Calculated properties

We ran BEEF-vdW on CuFeI4 [C2] and found that its maximum spin magnetic moment on a single atom is 3.402 μ_B.